$\mathrm{Pt_{Si}}$ in beta-silicon nitride (space group P6$_{3}$/m) (each chemical potential set to the energy per atom of the pure element) was studied in rev-vdW-DF2 with HSE06 band edges (remark: not checked against measurements), where its energy of defect formation with the Fermi level at the gap centre equals 8.01 eV and its preferred defect charge q with the electron chemical potential at mid-gap equals -1 e.

Interstitial B in AlSb (space group F-43m) (with the pure elements as reservoirs) was studied in HSE (remark: a lower state may be missing; the guest may have taken a host atom's site; not checked against measurements), where its energy of defect formation with the Fermi level at the gap centre equals 4.37 eV, its preferred defect charge q with the electron chemical potential at mid-gap equals 1 e and its defect formation energy at the valence band maximum (q = +1) equals 3.49 eV.

Within rev-vdW-DF2 with HSE06 band edges, $\mathrm{Ag_{Ge}}$ in zinc-blende Ge$_{0.5}$Si$_{0.5}$ (each chemical potential set to the energy per atom of the pure element) (remark: not checked against measurements) is found to have an energy of defect formation with the Fermi level at the gap centre of 2.26 eV and a preferred defect charge q with the electron chemical potential at mid-gap of 0.00 e.

$\mathrm{Si_{Ta}}$ in B-tantalum pentoxide (each chemical potential set to the energy per atom of the pure element) was studied in rev-vdW-DF2 with HSE06 band edges (remark: not checked against measurements), where its energy of defect formation with the Fermi level at the gap centre equals 2.94 eV and its preferred defect charge q with the electron chemical potential at mid-gap equals -1 e.

$\mathrm{Zr_{Y}}$ in bixbyite yttrium oxide (Wyckoff 8a site with 6 O neighbours, mean distance 2.28 Å, chemical potentials set to the elemental phases) was studied in rev-vdW-DF2 with HSE06 band edges (remark: not checked against measurements), where its energy of defect formation with the Fermi level at the gap centre equals -0.16 eV and its preferred defect charge q with the electron chemical potential at mid-gap equals 1 e.

$\mathrm{Gd_{Si}}$ in ordered Ge$_{0.25}$Si$_{0.75}$ (space group P$\bar{4}$m2) (ordered alloy, 2g site coordinated by 2 Si and 2 Ge (mean distance 2.38 Å), elemental reservoirs) was studied in r²SCAN with HSE06 band edges (remark: not converged with the cell's size; the guest's 4f shell is frozen; not checked against measurements), where its energy of defect formation with the Fermi level at the gap centre equals 2.10 eV and its preferred defect charge q with the electron chemical potential at mid-gap equals 0.00 e.

Within HSE, $\mathrm{Br_{S}}$ in 2H-molybdenum disulfide (space group P6$_{3}$/mmc) (each chemical potential set to the energy per atom of the pure element) (remark: not checked against measurements) is found to have an energy of defect formation with the Fermi level at the gap centre of 1.63 eV, a preferred defect charge q with the electron chemical potential at mid-gap of 1 e, a defect formation energy at the valence band maximum (q = +1) of 0.91 eV, a defect formation energy at the valence band maximum (q = 0) of 1.78 eV and a defect formation energy at the valence band maximum (q = -1) of 3.19 eV.

Within r²SCAN with HSE06 band edges, $\mathrm{N_{O}}$ in tetragonal barium titanate (space group P4mm) (Wyckoff 2c, CN = 2 (Ti), d$_{avg}$ = 1.99 Å, growth conditions minimizing the formation energy, with μ_N − μ_N(element) = -1.03 eV and μ_O − μ_O(element) = -4.11 eV) (remark: the perfect host is probably unstable at 0 K; not checked against measurements) is found to have an energy of defect formation with the Fermi level at the gap centre of 1.92 eV.

Within rev-vdW-DF2 with HSE06 band edges, $\mathrm{Cu_{i}}$ in 2H-tungsten disulfide (each chemical potential set to the energy per atom of the pure element) (remark: a lower state may be missing; not checked against measurements) is found to have an energy of defect formation with the Fermi level at the gap centre of 1.35 eV and a preferred defect charge q with the electron chemical potential at mid-gap of 1 e.

Within rev-vdW-DF2 with HSE06 band edges, $\mathrm{O_{Se}}$ in wurtzite cadmium selenide (space group P6$_{3}$mc) (each chemical potential set to the energy per atom of the pure element) (remark: not checked against measurements) is found to have an energy of defect formation with the Fermi level at the gap centre of -0.72 eV and a preferred defect charge q with the electron chemical potential at mid-gap of 0.00 e.

Within HSE, interstitial Co in Ta3N5 (space group Cmcm) (with the pure elements as reservoirs) (remark: a lower state may be missing; a hybrid suits this metal reservoir poorly; not checked against measurements) is found to have an energy of defect formation with the Fermi level at the gap centre of -0.99 eV, a preferred defect charge q with the electron chemical potential at mid-gap of 2 e, a defect formation energy at the valence band maximum (q = +2) of -3.26 eV and a defect formation energy at the valence band maximum (q = +1) of -1.59 eV.

Pd on Al's site in α-Al2O3 (space group R-3c) (with the pure elements as reservoirs) was studied in rev-vdW-DF2 with HSE06 band edges (remark: not checked against measurements), where its energy of defect formation with the Fermi level at the gap centre equals 8.48 eV and its preferred defect charge q with the electron chemical potential at mid-gap equals 0.00 e.

Nb on Mg's site in MgO (space group Fm-3m) (with the pure elements as reservoirs) was studied in HSE (remark: a hybrid suits this metal reservoir poorly; not checked against measurements), where its energy of defect formation with the Fermi level at the gap centre equals 2.33 eV, its preferred defect charge q with the electron chemical potential at mid-gap equals 2 e, its defect formation energy at the valence band maximum (q = +3) equals -6.84 eV, its defect formation energy at the valence band maximum (q = +2) equals -4.21 eV, its defect formation energy at the valence band maximum (q = +1) equals -0.58 eV and its defect formation energy at the valence band maximum (q = 0) equals 4.06 eV.

$\mathrm{B_{O}}$ in rutile tin dioxide (each chemical potential set to the energy per atom of the pure element) was studied in HSE (remark: an unsure finite-size correction; not checked against measurements), where its energy of defect formation with the Fermi level at the gap centre equals -0.10 eV, its preferred defect charge q with the electron chemical potential at mid-gap equals 5 e and its defect formation energy at the valence band maximum (q = +5) equals -7.25 eV.

$\mathrm{K_{In}}$ in zinc-blende indium arsenide (space group F$\bar{4}$3m) (each chemical potential set to the energy per atom of the pure element) was studied in r²SCAN+rVV10 with HSE06 band edges (remark: not converged with the cell's size; not checked against measurements), where its energy of defect formation with the Fermi level at the gap centre equals 2.35 eV and its preferred defect charge q with the electron chemical potential at mid-gap equals 0.00 e.

Within HSE, $\mathrm{Li_{i}}$ in cuprite (cuprous oxide) (each chemical potential set to the energy per atom of the pure element) (remark: a lower state may be missing; not checked against measurements) is found to have an energy of defect formation with the Fermi level at the gap centre of 0.08 eV, a preferred defect charge q with the electron chemical potential at mid-gap of 1 e, a defect formation energy at the valence band maximum (q = +1) of -0.94 eV and a defect formation energy at the valence band maximum (q = 0) of 0.72 eV.